Computed values

Task: estimate the DFT (r2SCAN) result for the ruthenium interstitial in zircon (ZrSiO₄).
Answer: Q_Bader(Ru), q = +5 2.01 e, Q_Bader(Ru), q = +4 1.74 e, Q_Bader(Ru), q = +3 1.42 e, Q_Bader(Ru), q = +2 1.05 e, Q_Bader(Ru), q = +1 0.64 e and Q_Bader(Ru), q = 0 0.07 e